Computed values

| formula | symmetry | method | reciprocal of the direction-averaged inverse hole effective mass [m_0] |
|---|---|---|---|
| ordered Sc0.5Al0.5N | P-6m2 | DFT-LDA | 0.402 |